trigonal Sc2AuGa3 (space group P3m1); PET-MAD-S 1.6 (machine-learned potential); mean atomic volume 18.3 Å³ per atom
hexagonal SrSi4O9 (space group P-6c2); r²SCAN; heat of formation -3.11 eV per atom
tetragonal FePt4PdSb (space group P4/mmm); GGA-PBEsol; calculated density 15.52 g/cc; average nearest-neighbor distance 2.701 angstrom; lattice constant a 3.898 angstrom; unit-cell edge length c 7.495 angstrom; ⟨d_NN⟩ (Sb site, 8-fold coordination) 2.697 angstrom
monoclinic CoNiCu4Al4 (space group Cm); PET-OMat-S (machine-learned potential); compression modulus 125 GPa
orthorhombic CBr3F (space group Pnma), at 6 GPa; LDA; direction-averaged hole mass m_h (harmonic mean) 2.054 mₑ
orthorhombic NbW2Ge2Si4 (space group Fmm2), -1.5% uniaxial strain along [010]; PET-OMat-S (machine-learned potential); strain-induced change in total energy 3.880 meV atom⁻¹; stress along the uniaxial loading direction (positive for tension) -5.815 GPa
cubic TiRhCoCd (space group F-43m); EV93; DOS near E_F (about ±0.2 eV) 0.290 states/eV per atom; average electron speed at the Fermi level 3.353 10⁵ m/s
SrB2PbSe6 (space group R-3); BEEF-vdW; calculated energy band gap 0.00 eV
monoclinic La4Ru4AlGa (space group C2), +1.2% biaxial strain in the (100) plane; r²SCAN; DOS near E_F (about ±0.2 eV) 0.436 states/eV per atom; strain-induced change in total energy 1.770 meV atom⁻¹; average in-plane stress (tensile positive) 1.133 GPa
orthorhombic Ag5Al6 (space group Immm); GGA-PBEsol; DOS near E_F (about ±0.4 eV) 0.324 states/eV per atom
orthorhombic Na2AgCl (space group Cmcm); GGA-PBEsol (remark: without LO-TO splitting); highest-frequency Γ mode without LO–TO splitting 204 cm^-1
WReSeS3, sheet, +2% uniaxial strain along a shortest lattice vector; r²SCAN; in-plane lateral strain -0.473 %